Computed values

- bulk ZnO (P63mc) in which tantalum occupies 2.78% of the zinc positions (impurity density 1.2×10²¹ cm⁻³), ordered neutral dopants, r2SCAN lattice parameters of the pristine host, site symmetry 3m, spin-orbit coupling neglected: LAK on r2SCAN geometries (remark: not checked against measurements; its carriers are neither clearly free nor bound) mean energy of the Ta d level in the conduction band (above the valence band edge) 4.19 eV, bottom of the Ta d level in the conduction band (above the valence band edge) 3.89 eV, top of the Ta d level in the conduction band (above the valence band edge) 4.80 eV, filling of the Ta d level in the conduction band 0.0 %, share on Ta of the Ta d level in the conduction band 45 %